Simulation summary

reaction Co(Me-amd)2(g) + 3/2 chd(g) → Co(s) + 13/2 C2H4(g) + 4 HCN(g), Me-amd: N,N'-dimethylacetamidinate, chd: 1,3-cyclohexadiene by ωB97M(2) with measured sublimation enthalpies (remark: the same calculation in ωB97M-V missed its lab check) → reaction enthalpy at 298 K 6.15 eV
GaAs, S–Be defect pair (SAs–BeGa), charge 0, atom: As with 1 Be at 2.30 Å and 3 Ga at 2.44 to 2.46 Å, 2.3 Å from the defect by r²SCAN → QTAIM atomic charge of As in the ground state -0.92 e, Bader charge difference Δq of As (defective minus pristine crystal) -0.25 e
5-coordinated surface site of GaF3 (01-12), ligand transfer F* + SiCl4 → Cl* + SiFCl3, which hands Cl to a top Ga atom (originally bonded to 5 F; already with 2 Cl in place of as many F), periodic surface cell, 2.01 nm² in area by r2SCAN+rVV10 (remark: not checked against measurements; other bonds change too) → ΔE from separated reactants to adsorbed products, prior to desorption -1.01 eV
Mo(110)-(2×1) with 0.5 ML of O in threefold hollow sites, W atom (in Cl4W; bonded to 4 Cl, and to 2 O of the surface) of reacted WCl5 (split into Cl4W (on Mo and O) and Cl (on Mo)), at a coverage of 0.89/nm² by PBEsol ΔSCF on r2SCAN+rVV10 geometries (remark: not checked against measurements; other products may be lower; about the mean of a spin-split line; less sure for a transition metal in a compound) → XPS chemical shift of W 4f7/2 vs. W bonded to 6 F in WF6(g) (adsorbate-free surface work function added) -7.23 eV
4H-SiC (P63mc), Ir on Si's site, 4H polytype, charge 0, spin 1/2, on the hexagonal site of Si, about Cs symmetry, nucleus: Ir with 4 C at 1.99 to 2.05 Å, part of the defect and with the most spin by DD-PBE0 on HSE06 geometries (remark: transition-metal guests' couplings missed their lab check; much of the isotropic part may be the PAW potential's error; the PAW potential made test molecules' isotropic parts too large; the orbital term is left out, and may be large; the isotropic part lacks core polarization) → A_iso(¹⁹³Ir) -30.0 MHz
Y2Si2O7 (amorphous), reaction Y-O + NH3 → Y-NH2 + H-O of one molecule with one Y-O bond, reaction product at a typical 2.3 Å bond, attacked Y 7-fold coordinated by O, leaving O bound to 4 Y at 98°, 105° and 125° to the bond by r2SCAN+rVV10 (remark: a learned potential made the glass; other bonds change too; the attacked bond doesn't fully break) → Bader charge on the attacked Y atom 2.17 e, Bader charge of the leaving oxygen -1.39 e, Bader charge of the molecule-derived N -1.43 e, net Bader charge on the transferring H 0.62 e
InAl3P4 (P-43m), Y on Al's site, an ordered alloy, in the growth that favours it most, with chemical potentials relative to the elements of -3 eV for Y and -0.74 eV for Al by r2SCAN with HSE06 band edges (remark: the defect may not keep this charge in a larger cell; not checked against measurements) → E_f(q = +1, EF = E_VBM) 2.37 eV, E_f(q = -1, EF = E_VBM) 4.72 eV, E_f(q = -2, EF = E_VBM) 7.76 eV
gas-phase protolysis Pt(MeCp)(CH3)2I + HI → Pt(MeCp)(CH3)I2 + CH4 by PW6B95-D3(BJ)//ωB97X-D3(BJ) (remark: the same calculation in ωB97M-V missed its lab check on transition metals' reaction enthalpies) → ΔHr(T = 298 K) -111.4 kJ/mol
hydroxylated monoclinic ZrO2(001) (bridging OH density 7.5 nm⁻²), band of the Hf-Cl stretch of Cl bonded to Hf (2 modes per cell) at the reacting site after the step O-H* + HfCl4 → O-HfCl3* + HCl, computational cell 1.1 nm² in area by r2SCAN+rVV10 (remark: the product may have lower forms; less sure, as it couples to atoms that were held) → participation of the named motion in the band 55 %
Co(acac)3 adsorbed on Si-terminated CoSi2(111) precovered with 4.0 I per nm², 1.49 nm² cell, acac: acetylacetonate by optB88-vdW//rev-vdW-DF2 (remark: the same calculation in rev-vdW-DF2 missed its lab check on clean surfaces) → E_ads (negative if bound) -1.33 eV
a-In–Ga–Zn–O with cation ratio In:Ga:Zn = 1:4:1, Ga atom (neighbours O at 1.86, 1.86, 1.88 and 1.90 Å; nearest metal Ga at 2.90 Å; 3.8 Å from the defect) at an O vacancy (charge +1; the missing O was bonded to 2 Ga and 1 Zn; nearest metals Ga at 1.7 Å, Zn at 1.7 Å, Ga at 2.9 Å, Ga at 3.1 Å and Ga at 3.3 Å) by LAK on r2SCAN geometries (remark: not checked against measurements; a learned potential made the glass; the isotropic part lacks core polarization; this form is never the stable one in HSE06) → isotropic ⁶⁹Ga hyperfine interaction A_iso 48.6 MHz, ⁶⁹Ga principal hyperfine coupling (smallest in magnitude) 45.5 MHz, ⁶⁹Ga hyperfine tensor eigenvalue of second-largest magnitude 47.0 MHz, gallium-69 principal hyperfine parameter A of largest magnitude 53.4 MHz
single Re adatom on uncoated TaC(100) by r2SCAN+rVV10 (remark: functionals disagree on its spin) → dTS(ad–C), shortest, lowest-barrier hop 1.95 angstrom, height above the topmost atom of the clean surface at the saddle point of the lowest-barrier hop 1.64 angstrom, Bader charge at the transition state of the lowest-barrier hop -0.09 e, adatom local spin magnetic moment, magnitude, by Hirshfeld analysis at the saddle of the minimum-barrier hop 0.82 Bohr magnetons
Al(CH3)3* dissociation to Al(CH3)2* + CH3* on Ru(0001) with 2.5 acac/nm² preadsorbed, 1.59 nm² cell, acac: acetylacetonate by optB88-vdW//rev-vdW-DF2 (remark: the same calculation in rev-vdW-DF2 missed its lab check on clean surfaces' barriers; an adsorbed state may be short-lived; the barrier may be too low, as DFT didn't follow the whole path; the saddle is mainly another motion than the bond's breaking) → activation energy from the adsorbed reactant 0.38 eV
gas-phase conversion of WO2Cl2 to WO2(PH2)Cl via protonolysis by PH3 with release of HCl by ωB97M-V//ωB97X-D3(BJ) (remark: this method missed its lab check on transition metals' reaction enthalpies) → ΔHr(T = 298 K) 80.7 kJ/mol, reaction free energy ΔG at 100 °C and 1 bar 79.8 kJ/mol, reaction free energy ΔG at 200 °C and 1 bar 79.3 kJ/mol, reaction free energy ΔG at 300 °C and 1 bar 78.6 kJ/mol, reaction free energy ΔG at 400 °C and 1 bar 77.8 kJ/mol
solution reaction HF + SiF3(OGa(OH)2(H2O)) → SiF4 + Ga(OH)3(H2O) (solvent: water), 1 M undissociated species in pure water, implicit solvent only by PBE0-D3(BJ)/SMD//B3LYP-D4 (remark: checked against only a few measurements; the continuum hydrates HF too weakly) → Gibbs free energy of reaction at 25 °C 10.5 kJ/mol
SiH3 adsorbed on the silicon-terminated (112) face of tetragonal MoSi2 already covered with 16.9 fluorine atoms per square nanometer, slab area 1.24 × 10⁻¹⁴ cm² per cell by rev-vdW-DF2 (remark: the surface itself rearranges; the layer rearranges into a higher form than its reference, and a lower one may exist; the layer has a lower arrangement that the search missed; may include a further rebuilding of the surface) → minimum Si-Si bond length between adsorbate and surface 2.41 angstrom, d_max(Si-H) within the adsorbate 1.49 angstrom
W (Im-3m), randomly placed Ta atoms on W sites, 6.0 per 100 lattice sites, atoms at rest, averaged over directions by r2SCAN + Kubo-Greenwood on PBEsol geometries (remark: the extrapolation to zero broadening is over 20% unsure; spin-orbit coupling, which is left out, would probably raise it) → residual electrical resistivity 1.8 μΩ·cm, ratio of residual resistivity ρ0 to defect content 0.30 μΩ cm per % of sites
a-In–Ga–Zn–O with cation ratio In:Ga:Zn = 3:2:1, Ga atom (bonded to 4 O; to 5 O without the defect; 3.04 Å from the defect) at interstitial H (charge +1; as a hydroxyl; nearest metals Ga at 2.3 Å, Zn at 2.5 Å, Ga at 2.7 Å, In at 2.7 Å and Ga at 3.0 Å) by HSE06 on r2SCAN geometries (remark: such values missed their lab check; a learned potential made the glass; the sign means little, as η is near 1) → ⁷¹Ga quadrupole coupling C_Q (eQV_zz/h) -16.8 MHz
wurtzite AlN (P63mc), Hf on Al's site next to Si on Al's site, charge +1, spin 1/2, about C1 symmetry, nucleus: Al with 4 N at 1.88 to 1.91 Å, 5.33 Å from the atom with the most spin by r2SCAN on HSE06 geometries (remark: sensitive to the k-mesh; rough, as it's sensitive to the k-mesh; the isotropic part lacks core polarization) → isotropic hyperfine parameter a for ²⁷Al 19.4 MHz, b(²⁷Al) = (A∥ − A_iso)/2 0.80 MHz
gaseous NbF4(NHMe), name: tetrafluoro(methylamido)niobium by G0W0@ωB97X-D3(BJ)//ωB97X-D3(BJ) (remark: not checked against measurements) → electron binding energy of occupied level 7, numbered downward from the highest with degenerate levels taken together 15.6 eV, electron binding energy of occupied level 8, numbered downward from the highest with degenerate levels taken together 15.7 eV, electron binding energy of occupied level 9, numbered downward from the highest with degenerate levels taken together 16.0 eV, electron binding energy of occupied level 10, numbered downward from the highest with degenerate levels taken together 16.6 eV, electron binding energy of occupied level 11, numbered downward from the highest with degenerate levels taken together 17.3 eV, electron binding energy of occupied level 12, numbered downward from the highest with degenerate levels taken together 17.6 eV
polar orthorhombic (Pca21) Hf0.75Zr0.25O2 with Ca on 6.25% of the cation sites and compensating vacancies on 3.12% of the O sites, zero pressure, single Hf23Zr7Ca2O62 SQS realization, lowest switching path found with all atoms free to move independently, 32 f.u. by HSE06 on r2SCAN+rVV10 geometries → calculated bandgap (at the transition state) 5.26 eV
anatase TiO2(001) surface carrying 4.7 terminal OH groups per nm², band of the bend of OH bonded to Ti (mixed with the torsion of OH bonded to Ti; the 3rd highest in wavenumber of 4 such; 2 modes per cell), computational cell 1.3 nm² in area by rev-vdW-DF2 (remark: not checked against measurements; the real surface's full reconstruction is left out) → infrared intensity I⊥ (per cell, field perpendicular to the surface plane) 2.7 km/mol
CoCl2(10-14) with one added CoCl2 unit, reaction Co* + 2 Cl* + 2 CH3CN(g) → CoCl2(CH3CN)2(g) at the added Co atom (originally bonded to 4 Cl), 1.49 nm² cell by rev-vdW-DF2//r2SCAN+rVV10 (remark: not checked against measurements) → net reaction energy per atom removed -0.52 eV
gas-phase conversion of SiF2(CH3)2 to SiF3CH3 via protonolysis by HF with release of CH4 by ωB97X-D3(BJ) → entropy of reaction at 298 K and 1 bar -9.3 J/(mol K), ZPE correction to ΔH_rxn 4.6 kJ/mol